{"formula": "MoF6* + SiI3* → MoF5* + SiFI3* on the Si-terminated hexagonal MoSi2(10-11) surface", "xc": "harmonic transition-state theory on RPBE//rev-vdW-DF2", "remark": "the surface itself rearranges; an adsorbate has partly split; a much lower path may exist; only an estimate, as no saddle converged; further bonds break past the saddle", "common logarithm of the rate constant of the forward reaction in s⁻¹ per site, at 200 °C and unit coverages": -3.7, "common logarithm of the rate constant of the forward reaction in s⁻¹ per site, at 300 °C and unit coverages": -1.0, "common logarithm of the rate constant of the forward reaction in s⁻¹ per site, at 400 °C and unit coverages": 0.9}